First-principles data

Q: What does B2GP-PLYP-D3(BJ)//ωB97X-D3(BJ) give for the gas-phase dissociative ionization e⁻ + SnFCl → SnCl + F⁺ + 2 e⁻ (remark: not checked against measurements)?
A: The 0 K thermochemical limit for the reaction is 22.43 eV.

Q: What does HISS give for C_Si-H_i in β-N4Si3 (P63/m) (μ_tot(q = -2) = 1 μB, μ_tot(q = -3) = 0 μB, q = -3 in a metastable atomic configuration) (remark: it has rearranged away from the named sites; one charge is never the lowest (negative U); such values missed their lab check)?
A: The vertical photoionization energy for electron emission from charge state -3 is 3.71 eV and the vertical photoluminescence energy for hole capture at charge -3 is 2.92 eV.

Task: estimate the r²SCAN result for B2V3 (P4/mbm) (remark: not checked against measurements).
Answer: dimensionless electron–phonon coupling λel-ph 0.181, electron–phonon transport coupling parameter λtr for current along a 0.187, transport electron-phonon coupling constant λtr along c 0.185 and logarithmically averaged phonon energy ħω_log 41.5 meV

Q: What does r²SCAN give for a Ga atom (bonded to 5 O; 3.48 Å from the defect) at an O vacancy holding two H (charge 0; as two H on metals; the missing O was bonded to 1 Ga and 2 Zn; nearest metals Zn at 1.5 Å, Zn at 2.7 Å, Zn at 2.8 Å, Zn at 3.5 Å and Ga at 3.5 Å) in amorphous form of InGaZnO4 (remark: not checked against measurements; a learned potential made the glass; the structure isn't a minimum in HSE06; includes a lasting rearrangement of the glass; with the core hole its sign may differ)?
A: The Ga 1s BE shift (initial state only) vs. mean Ga BE of the defect-free film is -0.47 eV and the initial-state ΔBE(Ga 1s) vs. the same atom without the defect is 0.21 eV.

Q: What does rev-vdW-DF2 give for the (CH3)3CN-covered Si-terminated (10-11) surface of hexagonal MoSi2 (1.78 nm² of surface per periodic cell) (remark: not checked against measurements)?
A: The mean formation energy per adsorbate at 0.6 per nm², referenced to CH4(g), NH3(g) and H2(g) is 1.68 eV, the mean formation energy per adsorbate at 1.1 per nm², referenced to CH4(g), NH3(g) and H2(g) is 1.68 eV, the mean formation energy per adsorbate at 1.7 per nm², referenced to CH4(g), NH3(g) and H2(g) is 1.69 eV, the mean formation energy per adsorbate at 2.2 per nm², referenced to CH4(g), NH3(g) and H2(g) is 1.71 eV, the mean formation energy per adsorbate at 2.8 per nm², referenced to CH4(g), NH3(g) and H2(g) is 1.84 eV and the mean formation energy per adsorbate at 3.4 per nm², referenced to CH4(g), NH3(g) and H2(g) is 2.05 eV.

Task: estimate the B2GP-PLYP-D3(BJ)//ωB97X-D3(BJ) result for S-atom loss on electron ionization of gaseous MoSF2 (products: MoF2⁺ + S + 2 e⁻) (remark: not checked against measurements; spin-contaminated).
Answer: 0 K thermochemical limit for the reaction 13.43 eV

Q: What does r²SCAN with spin–orbit coupling + Boltzmann transport with a constant relaxation time give for Hf3Nb2Ga3 (P63/mcm) (r2SCAN structure) (remark: the same calculation in r2SCAN missed its lab check on Hall coefficients for a constant mean free path; a component's sign depends on the scattering that is assumed)?
A: The ordinary low-field Hall coefficient RH for B ∥ a at 295 K (negative for electrons) is -4.22 ×10⁻¹⁰ m³/C, the ordinary Hall coefficient R0 in the low-field limit (T = 295 K, H ∥ c, negative for electrons) is 4.52 ×10⁻¹⁰ m³/C and the direction-averaged ordinary low-field Hall coefficient RH at 295 K (negative for electrons) is -1.30 ×10⁻¹⁰ m³/C.

Task: estimate the HSE06 on r²SCAN geometries result for an In atom (neighbours O at 2.13, 2.14, 2.15, 2.18, 2.31 and 2.31 Å; nearest metal In at 3.19 Å; 4.79 Å from the defect) at an O vacancy (charge +1; the missing O was bonded to 4 In; nearest metals In at 1.9 Å, In at 2.1 Å, In at 2.3 Å, In at 2.8 Å and Zn at 3.8 Å) in amorphous In-Ga-Zn oxide (In:Ga:Zn = 3:1:1) (remark: a learned potential made the glass; the structure isn't a minimum in HSE06; this form is never the stable one in HSE06).
Answer: s contribution to the local spin moment in the PAW sphere 0.002 electrons, l = 1 projected spin population in the atom's PAW augmentation sphere 0.002 electrons and atomic d spin population ρd within the PAW radius 0.001 electrons